Formula & Case & Functional & Remark & Ionic polarization from formal charges [μC/cm²] \\
\hline
Mg-doped rutile TiO2 with 1 Mg replacing Ti and 1 O vacancy per 8 formula units & (101) film strained to lattice-match SnO2, minimum-energy configuration among those sampled, P1 space group, ideal rutile coordinate system & LDA & not checked against measurements; for one orientation of the dopants; the cell is polar, so this may be a frozen ferroelectric's response; undoped rutile TiO2 comes out much too soft; includes local shifts around the defects & 19.4 \\
Ruddlesden-Popper Ba3Ti2O7 & (001) film at 0% biaxial strain, space group Fmm2, the ideal Ruddlesden-Popper cell's axes a ≤ b & LDA & not checked against measurements; functionals disagree on how polar it is; the cell is polar, so this may be a frozen ferroelectric's response & 6.1 \\
perovskite SrTiO3 & (001) film clamped to the lattice of BaSnO3, space group Ima2, pseudocubic axes a ≤ b & r2SCAN+rVV10 & not checked against measurements; the cell is polar, so this may be a frozen ferroelectric's response; omits the quantum motion that keeps real SrTiO3 non-polar & 43.1 \\
Sn-substituted perovskite BaTiO3 (1 Sn on Ti sites per 8 formula units) & space group R3m, zero stress, pseudocubic axes with a ≤ b ≤ c & r2SCAN+rVV10 & not checked against measurements; the cell is polar, so this may be a frozen ferroelectric's response; includes local shifts around the defects & 19.6 \\
perovskite modification of SrTiO3 & (110) film at +0.5% biaxial strain, space group Cc, pseudocubic axes a ≤ b & LDA & not checked against measurements; functionals disagree on how polar it is; the cell is polar, so this may be a frozen ferroelectric's response; its symmetry isn't settled; omits the quantum motion that keeps real SrTiO3 non-polar & 1.7 \\
perovskite SrTiO3 & (110) film clamped to the lattice of CaRuO3, space group Imm2, pseudocubic axes a ≤ b & r2SCAN+rVV10 & not checked against measurements; functionals disagree on whether it's polar; the cell is polar, so this may be a frozen ferroelectric's response; omits the quantum motion that keeps real SrTiO3 non-polar & 3.2 \\
perovskite (SrTiO3)_8 cell with Mg occupying 1 and Nb occupying 2 of the Ti positions & most favorable arrangement found, cell and ions relaxed, space group P1, referred to pseudo-cubic axes a ≤ b ≤ c & r2SCAN+rVV10 & not checked against measurements; the cell is polar, so this may be a frozen ferroelectric's response; its symmetry isn't settled; omits the quantum motion that keeps real SrTiO3 non-polar; includes local shifts around the defects & 5.9 \\
Mg-doped rutile TiO2 with 1 Mg replacing Ti and 1 O vacancy per 8 formula units & minimum-energy arrangement among those tried, (001) film, biaxial in-plane strain = +2%, P1, ideal rutile coordinate system with a ≤ b & GGA-PBEsol & not checked against measurements; functionals disagree on whether it's polar; the cell is polar, so this may be a frozen ferroelectric's response; undoped rutile TiO2 comes out much too soft; includes local shifts around the defects & 14.1 \\
Al-doped rutile TiO2 with 2 Al replacing Ti and 1 O vacancy per 16 formula units & lowest-energy configuration found, (110) film strained 50% of the way to the SnO2 lattice, space group Cm, ideal rutile axes with a ≤ b & LDA & not checked against measurements; the rutile cell can't hold a distortion that may lower it; for one orientation of the dopants; the cell is polar, so this may be a frozen ferroelectric's response; undoped rutile TiO2 comes out much too soft; includes local shifts around the defects & 18.1 \\
8-formula-unit CaTiO3 perovskite supercell with 3 La substituted for Ca and 3 Al for Ti & single SQS, zero stress, space group P1, pseudocubic axes with a ≤ b ≤ c & r2SCAN+rVV10 & not checked against measurements; the perovskite cell's tilts and polarity may come from its cation order; the cell is polar, so this may be a frozen ferroelectric's response; includes local shifts around the defects & 4.9 \\
a (100) superlattice of rutile TiO2 and HfO2 & 2 and 2 cation planes in turn, stress-free, space group Pc, the ideal rutile cell's axes & LDA & not checked against measurements; the cell is polar, so this may be a frozen ferroelectric's response; undoped rutile TiO2 comes out much too soft & 18.6 \\
perovskite SrTiO3 with 1 Cd for Sr in 8 formula units & stress-free, space group C2, pseudocubic axes a ≤ b ≤ c & GGA-PBEsol & not checked against measurements; functionals disagree on whether it's polar; the cell is polar, so this may be a frozen ferroelectric's response; omits the quantum motion that keeps real SrTiO3 non-polar; includes local shifts around the defects & 12.1 \\
Zn-doped anatase TiO2 with 1 Zn substituting for Ti and 1 oxygen vacancy per 16 formula units & lowest-energy config. found, stress = 0, SG Pm, ideal anatase axes a ≤ b & GGA-PBEsol & not checked against measurements; the cell is polar, so this may be a frozen ferroelectric's response; includes local shifts around the defects & 2.9 \\
CaTiO3 perovskite (1 Al replacing Ti, 1 H interstitial, 8-f.u. cell) & most favorable arrangement found, cell and ions relaxed, space group P1, referred to pseudo-cubic axes a ≤ b ≤ c & GGA-PBEsol & not checked against measurements; the cell is polar, so this may be a frozen ferroelectric's response; includes local shifts around the defects & 6.3 \\
Be-doped rutile TiO2 with 1 Be replacing Ti and 1 O vacancy per 8 formula units & space group P1, lowest-energy configuration sampled, fully relaxed at zero pressure, a ≤ b in the parent rutile frame & GGA-PBEsol & not checked against measurements; the cell is polar, so this may be a frozen ferroelectric's response; undoped rutile TiO2 comes out much too soft; includes local shifts around the defects & 23.1 \\
4-formula-unit SrTiO3 perovskite supercell with 1 La substituted for Sr and 1 Al for Ti & lowest arrangement found, (110) film at -2% biaxial strain, space group Pm, pseudocubic axes a ≤ b & r2SCAN+rVV10 & not checked against measurements; for one orientation of the dopants; the cell is polar, so this may be a frozen ferroelectric's response; its symmetry isn't settled; omits the quantum motion that keeps real SrTiO3 non-polar; includes local shifts around the defects & 1.5 \\